| crystal | space group | case | functional | remark | result |
|---|---|---|---|---|---|
| cubic MgYPdAu(110) slab | F-43m | slab thickness = 9.6 Å | DFT (PBEsol) | - | density of states within about 0.2 eV of the Fermi level 0.619 states/eV per atom |
| Zr5In3 | - | (110) film, about 8 Å thick ({101} on the underlying tetragonal axes) | DFT (r2SCAN) | - | density of states within about 0.2 eV of the Fermi level 1.155 states/eV per atom |
| Sc3Ru2IrAl3 | P-62m | (10-10) surface, 17.6 Å film | DFT (r2SCAN) | - | density of states within about 0.2 eV of the Fermi level 0.543 states/eV per atom |
| rhombohedral RuCo5Ni(11-20) slab | R3m | slab thickness = 6.3 Å | DFT (r2SCAN) | - | density of states within about 0.2 eV of the Fermi level 0.948 states/eV per atom; spin polarisation near the Fermi level -56.91 %; largest spin moment on one atom 2.104 μB |
| tetragonal palladium silicide (Pd2Si) | P4/nmm | - | r2SCAN+rVV10 | - | density of states within about 0.2 eV of the Fermi level 0.127 states/eV per atom |
| BaYBi | I4/mmm | (100) surface, 9.8 Å film | GAM | - | density of states within about 0.2 eV of the Fermi level 1.326 states/eV per atom |
| tetragonal CaCoSi(100) slab | P4/nmm | slab thickness = 13.5 Å | DFT (PBEsol) | - | density of states within about 0.2 eV of the Fermi level 0.754 states/eV per atom |
| ScTi3 | - | thin (001)-oriented layer, t_film ≈ 9 Å, surface ∥ parent {0001}_hex | DFT (r2SCAN) | - | density of states within about 0.2 eV of the Fermi level 1.353 states/eV per atom |
| AlCu | - | thin (010)-oriented layer, film thickness ~8 Å, plane indexed on the ordered lattice, Sn replacing the outermost Al atoms | HISS | - | density of states within about 0.2 eV of the Fermi level 0.187 states/eV per atom |
| rhombohedral TiW6(11-20) slab | R-3 | slab thickness = 5.9 Å | optB88-vdW | - | density of states within about 0.2 eV of the Fermi level 1.156 states/eV per atom |
| trigonal TiV3C2P2(11-20) slab | P3m1 | slab thickness = 6.1 Å | DFT (LDA) | - | density of states within about 0.2 eV of the Fermi level 0.707 states/eV per atom |
| MgLaSc2Pd4 | R-3m | (11-20) surface, 9.1 Å film | r2SCAN+D3(BJ)-ATM | - | density of states within about 0.2 eV of the Fermi level 0.622 states/eV per atom |
| Hf5Ru4Ni | P4/mmm | (110) surface, 9.0 Å film | r2SCAN+rVV10 | - | density of states within about 0.2 eV of the Fermi level 0.679 states/eV per atom |
| CoPdNi2 | R3m | (11-20) surface, 6.4 Å film | DFT (PBEsol) | - | density of states within about 0.2 eV of the Fermi level 1.294 states/eV per atom; spin polarisation near the Fermi level -71.32 %; largest spin moment on one atom 1.990 μB |
| V4Mo5 | C2/m | (110) surface, 3.7 Å film | DFT (PBEsol) | - | density of states within about 0.2 eV of the Fermi level 1.252 states/eV per atom |
| tetragonal Y5Ir4In(110) slab | P4/mmm | slab thickness = 4.7 Å | DFT (PBEsol) | doubtful | density of states within about 0.2 eV of the Fermi level 0.611 states/eV per atom |
| orthorhombic Fe2Co(001) slab | Fmmm | slab thickness = 11.9 Å | DFT (LDA) | - | density of states within about 0.2 eV of the Fermi level 0.776 states/eV per atom; spin polarisation near the Fermi level -56.53 %; largest spin moment on one atom 2.762 μB |
| In2Te | - | thin (100)-oriented layer, ~9 Å thick, outermost In replaced by Au | DFT (r2SCAN) | - | density of states within about 0.2 eV of the Fermi level 0.520 states/eV per atom |
| trigonal BaSrZn2Sn2 | P-3m1 | - | r2SCAN+SOC | - | density of states within about 0.2 eV of the Fermi level 0.194 states/eV per atom |
| hexagonal MnAu3(0001) slab | P6_3/mmc | slab thickness = 4.7 Å | optPBE-vdW | not the ground state | density of states within about 0.2 eV of the Fermi level 0.347 states/eV per atom; largest spin moment on one atom 4.094 μB |
| rhombohedral SrAgIn2(11-20) slab | R-3m | slab thickness = 7.0 Å | DFT (LDA) | - | density of states within about 0.2 eV of the Fermi level 0.647 states/eV per atom |
| tetragonal Au3Ag2 | P4/m | - | BEEF-vdW | - | density of states within about 0.2 eV of the Fermi level 0.253 states/eV per atom |
| hexagonal Mg3Y3Au2Ga(10-10) slab | P-62m | slab thickness = 19.7 Å | r2SCAN+SOC | doubtful | density of states within about 0.2 eV of the Fermi level 0.637 states/eV per atom |
| tetragonal YScSi(001) slab | I4/mmm | slab thickness = 7.6 Å | MS1 | - | density of states within about 0.2 eV of the Fermi level 1.398 states/eV per atom |